Simulation summary

PET-MAD-S 1.6 (machine-learned potential) gives tetragonal Ru2HgSi [P4/mmm] (uniaxial strain ε = +2.4% along [110]) an atomic volume of 15 Å^3/atom. DFT (PBE) gives hexagonal ZrZnP [P-62m] (uniaxial strain ε = +2.4% along [0001]) a cell length a of 6.687 Å, a cell parameter along the c axis of 3.792 Å, a density ρ of 6.364 g/cc, a nearest-neighbor distance averaged over all atoms of 2.540 Å, a shortest Zn nearest-neighbour distance of 2.509 Å and a distance from Zn to its farthest first-shell neighbor of 2.574 Å.